Computed values

[r2SCAN] Ag3Sn4 in C2/m: reflectance (450 nm) = 76 %, reflectance (550 nm) = 80 %, reflectance (633 nm) = 81 %, reflectance (650 nm) = 81 %
[r2SCAN] Ba3Ag2Sn4 in C2/m: reflectance (450 nm) = 39 %, reflectance (550 nm) = 41 %, reflectance (633 nm) = 44 %, reflectance (650 nm) = 44 %
[r2SCAN] Ni5CuSi3 in P63/mcm: reflectance (450 nm) = 40 %, reflectance (550 nm) = 44 %, reflectance (633 nm) = 47 %, reflectance (650 nm) = 49 %
[r2SCAN] LaZrRh in P4/nmm: reflectance (450 nm) = 51 %, reflectance (550 nm) = 47 %, reflectance (633 nm) = 50 %, reflectance (650 nm) = 51 %
[r2SCAN] ZnHf4N3 in P63/mmc: reflectance (450 nm) = 61 %, reflectance (550 nm) = 59 %, reflectance (633 nm) = 60 %, reflectance (650 nm) = 61 %
[r2SCAN] Hf3Cu2Ge3 in Cmcm: reflectance (450 nm) = 48 %, reflectance (550 nm) = 50 %, reflectance (633 nm) = 51 %, reflectance (650 nm) = 51 %
[r2SCAN] Ca2PtZn3 in P63/mmc: reflectance (450 nm) = 56 %, reflectance (550 nm) = 59 %, reflectance (633 nm) = 59 %, reflectance (650 nm) = 59 %
[r2SCAN] MnCu2Al3 in P4/mmm: reflectance (450 nm) = 61 %, reflectance (550 nm) = 61 %, reflectance (633 nm) = 61 %, reflectance (650 nm) = 61 %
[r2SCAN] Ta2NbFe3 in P4/mmm: reflectance (450 nm) = 54 %, reflectance (550 nm) = 53 %, reflectance (633 nm) = 54 %, reflectance (650 nm) = 54 %
[r2SCAN] La3NiRh in C2/m: reflectance (450 nm) = 48 %, reflectance (550 nm) = 54 %, reflectance (633 nm) = 56 %, reflectance (650 nm) = 56 %
[r2SCAN] Rh3S8 in R-3: reflectance (450 nm) = 44 %, reflectance (550 nm) = 41 %, reflectance (633 nm) = 46 %, reflectance (650 nm) = 47 %
[r2SCAN] RhBi in Pnma: reflectance (450 nm) = 47 %, reflectance (550 nm) = 50 %, reflectance (633 nm) = 54 %, reflectance (650 nm) = 55 %
[r2SCAN+rVV10] Ba3Pt2Sb4 in C2/m: reflectance (450 nm) = 42 %, reflectance (550 nm) = 41 %, reflectance (633 nm) = 42 %, reflectance (650 nm) = 43 %
[r2SCAN] Mg8IrIn2 in Immm: reflectance (450 nm) = 68 %, reflectance (550 nm) = 67 %, reflectance (633 nm) = 63 %, reflectance (650 nm) = 62 %
[r2SCAN] HfFeRhSn in F-43m: reflectance (450 nm) = 45 %, reflectance (550 nm) = 41 %, reflectance (633 nm) = 40 %, reflectance (650 nm) = 42 %
[r2SCAN] VW in P4/nmm: reflectance (450 nm) = 55 %, reflectance (550 nm) = 55 %, reflectance (633 nm) = 58 %, reflectance (650 nm) = 58 %
[r2SCAN] K3ScZr2S6 in C2/m: reflectance (450 nm) = 25 %, reflectance (550 nm) = 15 %, reflectance (633 nm) = 12 %, reflectance (650 nm) = 11 %
[r2SCAN] CuTe in C2/m: reflectance (450 nm) = 35 %, reflectance (550 nm) = 40 %, reflectance (633 nm) = 42 %, reflectance (650 nm) = 42 %
[r2SCAN] V8Pt in I4/mmm: reflectance (450 nm) = 54 %, reflectance (550 nm) = 55 %, reflectance (633 nm) = 61 %, reflectance (650 nm) = 62 %
[r2SCAN] Ta2RuPd in P4/mmm: reflectance (450 nm) = 57 %, reflectance (550 nm) = 59 %, reflectance (633 nm) = 59 %, reflectance (650 nm) = 59 %
[r2SCAN] La5Ni2Au5 in C2/m: reflectance (450 nm) = 54 %, reflectance (550 nm) = 56 %, reflectance (633 nm) = 58 %, reflectance (650 nm) = 59 %
[r2SCAN+rVV10] SrSn2P2 in P-3m1: reflectance (450 nm) = 45 %, reflectance (550 nm) = 39 %, reflectance (633 nm) = 38 %, reflectance (650 nm) = 38 %
[r2SCAN] Ca2Pd6GeB in R-3m: reflectance (450 nm) = 52 %, reflectance (550 nm) = 58 %, reflectance (633 nm) = 53 %, reflectance (650 nm) = 51 %
[r2SCAN] BiTeO4 in C2/c: reflectance (450 nm) = 17 %, reflectance (550 nm) = 16 %, reflectance (633 nm) = 12 %, reflectance (650 nm) = 11 %
[r2SCAN] SrCa3Zn8 in P3m1: reflectance (450 nm) = 68 %, reflectance (550 nm) = 68 %, reflectance (633 nm) = 69 %, reflectance (650 nm) = 69 %
[r2SCAN] W3Si4 in I4/mmm: reflectance (450 nm) = 47 %, reflectance (550 nm) = 50 %, reflectance (633 nm) = 51 %, reflectance (650 nm) = 51 %
[r2SCAN] MgZrRh in Pnma: reflectance (450 nm) = 52 %, reflectance (550 nm) = 54 %, reflectance (633 nm) = 54 %, reflectance (650 nm) = 54 %
[r2SCAN] Ti3NiRu2 in P4/mmm: reflectance (450 nm) = 55 %, reflectance (550 nm) = 53 %, reflectance (633 nm) = 54 %, reflectance (650 nm) = 54 %
[r2SCAN] Mg3Cu8Ge in R3m: reflectance (450 nm) = 64 %, reflectance (550 nm) = 69 %, reflectance (633 nm) = 69 %, reflectance (650 nm) = 69 %
[r2SCAN] NaLiBaSn in F-43m: reflectance (450 nm) = 43 %, reflectance (550 nm) = 39 %, reflectance (633 nm) = 39 %, reflectance (650 nm) = 39 %
[r2SCAN] Pt3Cu8 in C2/m: reflectance (450 nm) = 56 %, reflectance (550 nm) = 61 %, reflectance (633 nm) = 64 %, reflectance (650 nm) = 65 %
[r2SCAN] Mg4PdPt2 in R-3m: reflectance (450 nm) = 63 %, reflectance (550 nm) = 65 %, reflectance (633 nm) = 68 %, reflectance (650 nm) = 69 %